single Ta adatom at a triangular-microfacet step edge (B step) on the (111) face of Cu by transition-state theory on r²SCAN+rVV10 (remark: this method missed its lab check on barriers; the adatom is metastable, as it's lower once it enters or rearranges the surface; functionals disagree on its spin; only a scale, as the barrier is under 3 kT) → rate per path of hopping on the terrace (25 °C) 1.2e+11 s⁻¹, rate per path of hopping on the terrace (100 °C) 2.1e+11 s⁻¹, rate per path of hopping on the terrace (250 °C) 3.7e+11 s⁻¹, rate per path of hopping on the terrace (400 °C) 5.1e+11 s⁻¹
a single Rh adatom at a B step (with a triangular microfacet), with Sn in every second site of its edge, of Rh(111) by transition-state theory on RPBE with PBEsol's prefactor (remark: the same calculation in r2SCAN+rVV10 missed its lab check on barriers; the adatom is metastable, as it's lower once it enters or rearranges the surface; the added element's arrangement is assumed) → rate per path of hopping on the terrace (25 °C) 3.4e+09 s⁻¹, rate per path of hopping on the terrace (100 °C) 1.2e+10 s⁻¹, rate per path of hopping on the terrace (250 °C) 5.4e+10 s⁻¹